Simulation summary

r2SCAN predicts that Cs2LaScCd2S6 (space group C2/m) (1 + 1 superlattice) (remark: doubtful) has an average electron effective mass of 1.27 mₑ.

r2SCAN gives ordered V2In0.5Ga0.5C (space group P-6m2, #187) ((1+1) SL) a ΔHf of -0.53 eV atom⁻¹.

r2SCAN predicts that LaPdGe2Si (space group I4mm) has a near-Fermi-level density of states (DOS, window half-width ≈ 0.4 eV) of 0.264 states/eV per atom.

r2SCAN gives Sr2CdSi (space group Amm2) a ρ of 4.114 g cm⁻³, an average nearest-neighbor distance of 3.051 angstrom, a unit-cell parameter a of 4.550 angstrom, a length of lattice vector b of 4.725 angstrom, a lattice parameter c of 11.86 angstrom and an average bond length from Cd to its 2 closest atoms of 2.728 angstrom.

r2SCAN predicts that MnCaO2 (space group P4/mmm, #123) ((1+1) SL) (remark: not the ground state; doubtful) has a theoretical VBM–CBM gap of 0.81 eV.

PBEsol+SOC predicts that a freestanding sheet of PbAt2 (two stacked monolayers, same orientation, astatine above deeper-lying astatine) has a theoretical direct band gap of 0.798 eV.

PBEsol gives ZnMgC (space group R-3m, #166) ((4+4) SL) a bulk modulus B of 116 GPa.

PET-OMat-S (machine-learned potential) predicts that PdCu2Ta (space group Pmmn, #59) has a bulk modulus B of 170 GPa.